Simulation summary

| Formula | Space group | Theory | Volume per atom [Å³ per atom] |
|---|---|---|---|
| Ga2AlIn3N6 | Cm | GFN1-xTB (tight binding) | 14.8 |